First-principles data

Q: What does DFT (PBE) give for CsRbSnBr6 (F-43m) (on the lattice of CsRbSnI6) (remark: doubtful)?
A: The hole mass (harmonic mean over directions) is 2.486 m_e.

Task: estimate the DFT (PBE) result for NbWCN (Pmm2).
Answer: longest distance from Nb to its first shell of neighbours 2.260 Å